Relaxed structures from a DFT study of interstitial Mn at the Frank partial of interstitial type in Si (Fd-3m)

They can include metastable forms and reference structures, such as a clean host or a free molecule. Learned potentials proposed many of the starting structures, and made any amorphous part.

The defect in the dipole's cell (MnSi624, net moment 3 μB), relaxed in r2SCAN:
625
Lattice="20.0514 -20.3168 -0.0005 20.2121 20.3168 -0.0013 0 0 15.3992" pbc="T T T"
Si 25.355 -12.398 0.018
Si 18.649 -9.759 0.02
Si 14.117 -9.163 0.008
Si 20.898 -9.011 0.038
Si 14.136 -6.772 0.045
Si 25.557 6.8 0.044
Si 18.797 9.02 0.035
Si 25.577 9.191 0.004
Si 21.044 9.774 0.017
Si 14.337 12.397 0.012
Si 25.371 -10.056 0.054
Si 27.655 -9.531 0.095
Si 27.653 -7.151 0.106
Si 20.925 -6.659 0.076
Si 29.927 -6.611 0.086
Si 23.205 -5.973 0.094
Si 16.371 -5.899 0.068
Si 29.957 -4.236 0.093
Si 23.252 -3.596 0.133
Si 16.386 -3.52 0.117
Si 11.8 -2.813 0.121
Si 18.664 -2.738 0.125
Si 21.036 2.752 0.127
Si 27.892 2.833 0.129
Si 23.313 3.538 0.118
Si 16.451 3.601 0.137
Si 23.326 5.918 0.067
Si 16.495 5.977 0.096
Si 9.777 6.554 0.127
Si 18.772 6.669 0.077
Si 12.044 7.124 0.109
Si 12.045 9.5 0.082
Si 14.323 10.052 0.052
Si 25.541 -2.89 0.159
Si 18.712 -0.366 0.189
Si 20.986 0.38 0.188
Si 14.166 2.889 0.164
Si 9.756 4.159 0.175
Si 25.512 -0.467 0.278
Si 14.176 0.469 0.278
Si 11.915 -0.298 0.426
Si 27.766 0.304 0.414
Si 8.296 -1.339 1.474
Si 31.347 1.339 1.505
Si 6.008 -1.135 1.599
Si 33.641 1.146 1.619
Si 33.682 -1.119 1.664
Si 5.951 1.125 1.657
Si 3.841 1.955 1.741
Si 37.807 1.98 1.738
Si 22.079 18.351 1.735
Si 19.742 -19.147 1.754
Si 17.557 -15.995 1.842
Si 6.384 -4.763 1.842
Si 8.503 -3.633 1.842
Si 35.804 -1.943 1.754
Si 22.127 16.01 1.836
Si 19.931 19.158 1.754
Si 24.115 -16.063 1.871
Si 19.752 -15.204 1.858
Si 26.44 -13.258 1.942
Si 13.077 -13.206 1.876
Si 19.751 -12.874 1.9
Si 15.261 -12.231 1.894
Si 21.986 -12.148 1.92
Si 15.273 -9.873 1.929
Si 10.809 -9.569 1.896
Si 17.503 -9.018 1.948
Si 10.856 -7.191 1.891
Si 33.349 -4.729 1.867
Si 35.638 -4.249 1.853
Si 31.177 3.648 1.86
Si 6.36 4.735 1.898
Si 33.298 4.783 1.85
Si 28.838 7.223 1.895
Si 22.193 9.035 1.946
Si 28.885 9.601 1.895
Si 24.419 9.897 1.926
Si 17.705 12.153 1.914
Si 24.428 12.253 1.888
Si 19.937 12.885 1.896
Si 26.612 13.228 1.869
Si 13.255 13.256 1.938
Si 19.934 15.216 1.852
Si 28.74 -10.452 2.023
Si 22.009 -9.813 1.96
Si 24.284 -9.191 1.981
Si 31.015 -7.548 1.997
Si 24.309 -6.828 2.014
Si 17.522 -6.656 1.988
Si 26.588 -6.21 2.035
Si 12.979 -6.03 1.973
Si 19.785 -5.881 2.005
Si 12.969 -3.595 2.036
Si 19.819 -3.517 2.045
Si 15.23 -2.738 2.049
Si 19.883 3.531 2.048
Si 26.722 3.634 2.039
Si 19.915 5.894 2.005
Si 26.713 6.066 1.972
Si 13.11 6.197 2.041
Si 22.175 6.674 1.988
Si 15.388 6.822 2.018
Si 8.693 7.487 2.038
Si 15.411 9.186 1.979
Si 17.684 9.817 1.957
Si 10.965 10.402 2.009
Si 26.645 -3.806 2.069
Si 28.96 -3.347 2.051
Si 22.107 -2.784 2.059
Si 22.126 -0.407 2.12
Si 17.572 0.421 2.122
Si 17.596 2.797 2.065
Si 24.467 2.76 2.05
Si 10.791 3.152 2.135
Si 13.071 3.792 2.08
Si 15.306 -0.343 2.176
Si 24.389 0.363 2.173
Si 10.877 0.715 2.426
Si 28.77 -0.578 2.471
Si 8.824 -0.07 3.336
Si 5.03 -1.925 3.546
Si 30.827 0.218 3.467
Si 32.481 -1.575 3.598
Si 2.874 -1.158 3.649
Si 7.151 1.594 3.576
Si 34.644 1.942 3.554
Si 20.755 -18.344 3.683
Si 36.826 -1.142 3.668
Si 2.841 1.154 3.666
Si 36.799 1.172 3.65
Si 18.914 18.355 3.681
Si 20.827 -16.003 3.778
Si 23.043 -15.267 3.799
Si 16.463 -15.227 3.773
Si 23.073 -12.955 3.842
Si 16.43 -12.904 3.814
Si 18.644 -12.097 3.829
Si 11.956 -10.224 3.823
Si 9.707 -6.537 3.806
Si 5.18 -4.213 3.758
Si 9.727 -4.148 3.79
Si 32.236 -3.907 3.777
Si 7.443 3.878 3.82
Si 29.968 4.195 3.812
Si 34.505 4.233 3.764
Si 29.987 6.579 3.813
Si 32.124 7.731 3.805
Si 27.739 10.257 3.821
Si 21.049 12.114 3.825
Si 27.783 12.621 3.798
Si 23.261 12.924 3.809
Si 16.615 12.956 3.836
Si 23.223 15.245 3.766
Si 16.642 15.271 3.789
Si 18.856 16.012 3.772
Si 25.352 -12.404 3.869
Si 25.364 -10.064 3.905
Si 18.652 -9.756 3.87
Si 27.648 -9.546 3.947
Si 14.118 -9.16 3.857
Si 20.901 -9.006 3.888
Si 14.137 -6.769 3.894
Si 20.93 -6.654 3.925
Si 23.211 -5.963 3.94
Si 16.372 -5.898 3.917
Si 29.958 -4.439 3.895
Mn 29.982 -2.069 3.895
Si 23.326 5.92 3.918
Si 16.495 5.977 3.947
Si 18.773 6.669 3.927
Si 25.557 6.801 3.897
Si 18.798 9.02 3.886
Si 25.577 9.191 3.855
Si 12.044 9.505 3.944
Si 21.045 9.773 3.867
Si 14.324 10.049 3.903
Si 14.338 12.394 3.863
Si 27.636 -7.167 3.961
Si 29.932 -6.75 3.978
Si 23.262 -3.582 3.975
Si 16.386 -3.518 3.966
Si 25.552 -2.862 3.994
Si 11.8 -2.813 3.971
Si 18.665 -2.737 3.974
Si 18.713 -0.365 4.039
Si 20.987 0.38 4.039
Si 21.036 2.753 3.977
Si 14.166 2.889 4.015
Si 27.872 2.918 4.003
Si 23.312 3.54 3.969
Si 16.451 3.601 3.988
Si 9.756 4.158 4.026
Si 9.777 6.554 3.979
Si 12.044 7.127 3.964
Si 25.532 -0.43 4.121
Si 14.176 0.469 4.128
Si 11.914 -0.298 4.276
Si 27.76 0.451 4.297
Si 8.296 -1.339 5.324
Si 6.008 -1.136 5.449
Si 31.435 1.443 5.411
Si 33.71 -1.115 5.521
Si 5.95 1.125 5.506
Si 33.704 1.151 5.474
Si 19.741 -19.146 5.603
Si 35.825 -1.945 5.592
Si 3.84 1.954 5.591
Si 37.807 1.982 5.586
Si 22.079 18.351 5.583
Si 19.931 19.159 5.6
Si 24.115 -16.063 5.721
Si 17.559 -15.993 5.692
Si 19.754 -15.202 5.708
Si 13.088 -13.186 5.727
Si 15.27 -12.22 5.744
Si 10.809 -9.567 5.747
Si 10.856 -7.19 5.741
Si 6.384 -4.763 5.692
Si 33.312 -4.734 5.728
Si 35.611 -4.248 5.705
Si 8.503 -3.633 5.692
Si 31.197 3.722 5.726
Si 6.359 4.734 5.749
Si 33.321 4.811 5.703
Si 28.836 7.229 5.749
Si 28.885 9.605 5.747
Si 24.429 12.253 5.738
Si 19.938 12.885 5.745
Si 26.612 13.228 5.719
Si 19.934 15.216 5.701
Si 22.127 16.01 5.685
Si 26.44 -13.258 5.794
Si 19.754 -12.87 5.75
Si 21.989 -12.143 5.77
Si 15.278 -9.865 5.779
Si 22.013 -9.806 5.81
Si 24.289 -9.179 5.831
Si 17.506 -9.013 5.798
Si 17.524 -6.652 5.838
Si 12.979 -6.03 5.823
Si 26.705 6.086 5.839
Si 22.175 6.674 5.839
Si 22.193 9.036 5.796
Si 15.411 9.185 5.831
Si 17.685 9.817 5.808
Si 24.42 9.897 5.778
Si 17.705 12.153 5.765
Si 13.255 13.252 5.787
Si 28.74 -10.453 5.878
Si 31.021 -7.559 5.911
Si 24.315 -6.812 5.862
Si 26.596 -6.19 5.885
Si 19.787 -5.878 5.853
Si 26.629 -3.773 5.909
Si 12.969 -3.595 5.886
Si 19.822 -3.514 5.893
Si 28.896 -3.104 5.906
Si 22.112 -2.782 5.907
Si 15.231 -2.738 5.899
Si 17.596 2.797 5.915
Si 24.464 2.764 5.905
Si 19.883 3.531 5.898
Si 26.707 3.664 5.913
Si 13.071 3.792 5.931
Si 19.915 5.894 5.856
Si 13.11 6.197 5.894
Si 15.388 6.822 5.868
Si 8.692 7.486 5.889
Si 10.965 10.395 5.887
Si 22.13 -0.405 5.971
Si 15.306 -0.344 6.026
Si 17.572 0.421 5.972
Si 24.394 0.364 6.022
Si 10.791 3.151 5.985
Si 28.833 -0.64 6.243
Si 10.876 0.714 6.277
Si 8.823 -0.07 7.187
Si 30.862 0.121 7.218
Si 5.029 -1.925 7.396
Si 32.518 -1.568 7.446
Si 7.149 1.594 7.427
Si 34.674 1.946 7.418
Si 20.754 -18.342 7.533
Si 2.873 -1.158 7.499
Si 36.834 -1.143 7.514
Si 2.84 1.155 7.516
Si 36.821 1.171 7.51
Si 18.92 18.354 7.53
Si 20.829 -16 7.628
Si 23.046 -15.262 7.648
Si 16.469 -15.223 7.625
Si 5.18 -4.213 7.608
Si 9.727 -4.147 7.64
Si 32.246 -3.861 7.65
Si 34.515 4.236 7.617
Si 27.783 12.622 7.65
Si 23.224 15.245 7.616
Si 16.635 15.272 7.635
Si 18.853 16.012 7.619
Si 16.433 -12.901 7.665
Si 23.078 -12.949 7.692
Si 25.358 -12.392 7.718
Si 18.646 -12.096 7.68
Si 11.956 -10.223 7.674
Si 18.652 -9.755 7.719
Si 14.118 -9.16 7.708
Si 20.901 -9.006 7.738
Si 14.137 -6.769 7.745
Si 9.708 -6.536 7.657
Si 7.443 3.878 7.67
Si 29.96 4.201 7.666
Si 29.982 6.584 7.67
Si 32.123 7.731 7.656
Si 18.798 9.02 7.736
Si 25.574 9.199 7.712
Si 21.045 9.773 7.718
Si 27.738 10.26 7.674
Si 21.049 12.114 7.674
Si 14.338 12.396 7.714
Si 23.261 12.925 7.659
Si 16.615 12.958 7.686
Si 25.375 -10.048 7.753
Si 27.66 -9.52 7.795
Si 27.657 -7.135 7.805
Si 20.928 -6.655 7.775
Si 29.917 -6.546 7.801
Si 23.207 -5.965 7.792
Si 16.372 -5.898 7.767
Si 29.934 -4.135 7.803
Si 23.252 -3.588 7.83
Si 16.387 -3.518 7.816
Si 11.801 -2.813 7.821
Si 18.666 -2.738 7.823
Si 21.035 2.753 7.828
Si 27.892 2.857 7.83
Si 23.31 3.539 7.822
Si 16.452 3.601 7.838
Si 23.324 5.921 7.77
Si 16.495 5.976 7.797
Si 9.777 6.553 7.83
Si 18.773 6.669 7.777
Si 25.552 6.813 7.757
Si 12.045 7.121 7.82
Si 12.045 9.496 7.805
Si 14.323 10.051 7.753
Si 25.539 -2.876 7.851
Si 18.713 -0.366 7.889
Si 20.988 0.38 7.889
Si 14.166 2.887 7.865
Si 9.756 4.158 7.876
Si 25.531 -0.451 7.97
Si 14.176 0.468 7.978
Si 11.914 -0.298 8.126
Si 27.789 0.337 8.121
Si 8.293 -1.339 9.174
Si 31.394 1.375 9.2
Si 6.005 -1.135 9.3
Si 33.68 1.157 9.312
Si 35.839 -1.943 9.442
Si 33.732 -1.105 9.367
Si 5.948 1.126 9.357
Si 3.838 1.956 9.442
Si 37.818 1.982 9.446
Si 22.08 18.351 9.433
Si 19.749 -19.146 9.458
Si 17.562 -15.993 9.543
Si 6.384 -4.763 9.543
Si 8.503 -3.633 9.542
Si 19.932 15.216 9.548
Si 22.126 16.01 9.533
Si 19.933 19.16 9.451
Si 24.115 -16.061 9.571
Si 19.756 -15.202 9.559
Si 26.442 -13.253 9.642
Si 13.083 -13.2 9.576
Si 19.755 -12.87 9.601
Si 15.266 -12.226 9.594
Si 21.99 -12.143 9.62
Si 15.275 -9.87 9.629
Si 10.809 -9.568 9.598
Si 17.504 -9.016 9.648
Si 10.856 -7.19 9.592
Si 33.327 -4.73 9.578
Si 35.622 -4.244 9.558
Si 31.191 3.67 9.558
Si 6.36 4.738 9.598
Si 33.31 4.792 9.551
Si 28.834 7.23 9.603
Si 22.192 9.036 9.647
Si 28.884 9.605 9.6
Si 24.417 9.902 9.632
Si 17.706 12.153 9.614
Si 24.427 12.256 9.591
Si 19.938 12.885 9.595
Si 26.612 13.23 9.57
Si 13.251 13.26 9.633
Si 28.741 -10.442 9.723
Si 22.013 -9.807 9.659
Si 24.289 -9.18 9.681
Si 30.999 -7.49 9.714
Si 24.312 -6.816 9.713
Si 17.523 -6.655 9.688
Si 26.592 -6.197 9.735
Si 12.979 -6.03 9.673
Si 19.785 -5.88 9.704
Si 12.969 -3.595 9.736
Si 19.818 -3.516 9.745
Si 15.231 -2.739 9.748
Si 19.882 3.53 9.749
Si 26.725 3.624 9.747
Si 19.914 5.894 9.706
Si 26.714 6.062 9.679
Si 13.112 6.19 9.745
Si 22.174 6.674 9.691
Si 15.388 6.822 9.718
Si 8.694 7.494 9.737
Si 15.412 9.185 9.679
Si 17.685 9.817 9.657
Si 10.955 10.442 9.716
Si 26.629 -3.787 9.764
Si 28.907 -3.143 9.786
Si 22.106 -2.785 9.759
Si 22.131 -0.408 9.82
Si 17.572 0.42 9.822
Si 17.595 2.796 9.766
Si 24.468 2.755 9.751
Si 10.791 3.15 9.835
Si 13.072 3.788 9.781
Si 15.306 -0.344 9.875
Si 24.397 0.357 9.87
Si 28.82 -0.7 10.114
Si 10.876 0.713 10.126
Si 8.823 -0.07 11.036
Si 30.86 0.089 11.051
Si 5.027 -1.924 11.248
Si 32.53 -1.581 11.283
Si 7.151 1.595 11.275
Si 34.65 1.943 11.262
Si 20.756 -18.343 11.388
Si 2.87 -1.157 11.351
Si 36.837 -1.142 11.368
Si 2.841 1.155 11.368
Si 36.804 1.172 11.356
Si 18.922 18.356 11.382
Si 20.829 -16 11.479
Si 23.046 -15.263 11.499
Si 16.466 -15.226 11.474
Si 16.431 -12.904 11.514
Si 23.078 -12.949 11.542
Si 18.644 -12.098 11.529
Si 11.956 -10.229 11.523
Si 9.707 -6.537 11.507
Si 5.179 -4.212 11.457
Si 9.727 -4.148 11.49
Si 32.248 -3.871 11.5
Si 7.443 3.879 11.519
Si 29.963 4.175 11.504
Si 34.509 4.234 11.466
Si 29.985 6.566 11.513
Si 32.122 7.724 11.504
Si 27.737 10.259 11.525
Si 21.049 12.115 11.525
Si 27.783 12.622 11.5
Si 23.259 12.928 11.51
Si 16.615 12.958 11.533
Si 23.223 15.248 11.465
Si 16.644 15.272 11.484
Si 18.859 16.013 11.469
Si 25.358 -12.394 11.568
Si 25.374 -10.05 11.603
Si 18.651 -9.757 11.569
Si 27.659 -9.522 11.644
Si 14.117 -9.163 11.557
Si 20.899 -9.009 11.587
Si 14.136 -6.771 11.594
Si 20.925 -6.658 11.625
Si 23.205 -5.97 11.642
Si 16.371 -5.899 11.617
Si 23.326 5.916 11.619
Si 16.495 5.977 11.646
Si 18.772 6.669 11.627
Si 25.558 6.798 11.6
Si 18.797 9.02 11.585
Si 25.577 9.19 11.558
Si 12.041 9.512 11.633
Si 21.044 9.774 11.568
Si 14.323 10.052 11.599
Si 14.337 12.396 11.558
Si 27.656 -7.14 11.656
Si 29.921 -6.563 11.656
Si 29.936 -4.164 11.677
Si 23.249 -3.593 11.681
Si 16.386 -3.52 11.667
Si 25.535 -2.885 11.704
Si 11.801 -2.814 11.671
Si 18.665 -2.739 11.675
Si 18.713 -0.367 11.739
Si 20.989 0.378 11.738
Si 21.036 2.751 11.677
Si 27.894 2.832 11.678
Si 14.167 2.885 11.715
Si 23.313 3.535 11.669
Si 16.451 3.601 11.688
Si 9.756 4.16 11.724
Si 9.777 6.556 11.677
Si 12.043 7.131 11.658
Si 25.521 -0.462 11.823
Si 14.176 0.466 11.828
Si 11.915 -0.299 11.976
Si 27.779 0.306 11.972
Si 8.295 -1.338 13.023
Si 31.38 1.354 13.046
Si 6.007 -1.135 13.149
Si 33.727 -1.113 13.214
Si 5.952 1.126 13.207
Si 33.668 1.149 13.162
Si 19.738 -19.146 13.307
Si 35.836 -1.946 13.293
Si 3.842 1.955 13.292
Si 37.802 1.979 13.294
Si 22.075 18.353 13.287
Si 19.925 19.16 13.308
Si 24.116 -16.062 13.421
Si 17.557 -15.995 13.393
Si 19.752 -15.204 13.408
Si 13.079 -13.205 13.425
Si 15.263 -12.23 13.443
Si 10.809 -9.571 13.447
Si 10.856 -7.192 13.441
Si 6.383 -4.762 13.392
Si 33.337 -4.739 13.422
Si 35.629 -4.248 13.406
Si 8.503 -3.632 13.392
Si 31.186 3.654 13.404
Si 6.36 4.737 13.447
Si 33.305 4.785 13.4
Si 28.838 7.218 13.447
Si 28.886 9.597 13.447
Si 24.428 12.254 13.438
Si 19.937 12.886 13.445
Si 26.611 13.23 13.419
Si 19.937 15.217 13.398
Si 22.129 16.012 13.384
Si 26.441 -13.255 13.492
Si 19.753 -12.873 13.45
Si 21.987 -12.145 13.469
Si 15.274 -9.873 13.479
Si 22.011 -9.81 13.509
Si 24.286 -9.185 13.531
Si 17.502 -9.018 13.498
Si 17.521 -6.656 13.538
Si 12.979 -6.032 13.523
Si 26.716 6.054 13.526
Si 22.175 6.674 13.538
Si 22.192 9.036 13.496
Si 15.41 9.187 13.528
Si 17.684 9.818 13.506
Si 24.419 9.898 13.477
Si 17.704 12.153 13.463
Si 13.254 13.251 13.481
Si 28.741 -10.447 13.572
Si 31.008 -7.525 13.554
Si 24.309 -6.821 13.564
Si 26.59 -6.206 13.585
Si 19.784 -5.882 13.554
Si 26.627 -3.797 13.617
Si 12.969 -3.595 13.586
Si 19.818 -3.518 13.595
Si 28.909 -3.169 13.643
Si 22.107 -2.788 13.611
Si 15.23 -2.739 13.599
Si 17.596 2.796 13.615
Si 24.467 2.751 13.601
Si 19.883 3.53 13.597
Si 26.725 3.615 13.592
Si 13.071 3.791 13.628
Si 19.914 5.894 13.555
Si 13.11 6.196 13.587
Si 15.387 6.823 13.567
Si 8.693 7.491 13.587
Si 10.96 10.419 13.559
Si 22.127 -0.411 13.671
Si 15.306 -0.345 13.725
Si 17.572 0.42 13.671
Si 24.392 0.353 13.722
Si 10.791 3.152 13.684
Si 28.81 -0.728 13.972
Si 10.877 0.714 13.975
Si 8.825 -0.07 14.886
Si 30.843 0.071 14.9
Si 5.029 -1.924 15.096
Si 32.511 -1.595 15.122
Si 7.152 1.594 15.126
Si 34.633 1.936 15.116
Si 20.755 -18.343 15.234
Si 2.874 -1.157 15.2
Si 36.817 -1.143 15.227
Si 2.841 1.155 15.216
Si 36.791 1.17 15.208
Si 18.908 18.356 15.238
Si 20.828 -16.002 15.328
Si 23.045 -15.265 15.348
Si 16.46 -15.229 15.324
Si 5.179 -4.212 15.308
Si 9.727 -4.148 15.339
Si 32.257 -3.889 15.34
Si 34.503 4.228 15.317
Si 27.783 12.621 15.348
Si 23.223 15.246 15.316
Si 16.652 15.27 15.332
Si 18.863 16.013 15.318
Si 23.076 -12.952 15.391
Si 16.428 -12.907 15.364
Si 18.641 -12.1 15.379
Si 11.956 -10.229 15.372
Si 9.707 -6.537 15.355
Si 7.443 3.879 15.369
Si 29.963 4.171 15.352
Si 29.987 6.563 15.362
Si 32.121 7.724 15.353
Si 27.738 10.257 15.37
Si 21.048 12.114 15.374
Si 23.26 12.925 15.358
Si 16.615 12.956 15.385
